DFT results

DFT (r2SCAN) run on tetragonal Fe3Rh12Al (P4/mmm, #123) finished: bulk resistivity times mean free path along the axis where the product is largest = 17.1 ×10⁻¹⁶ Ω m², spin polarization of the current = 4 %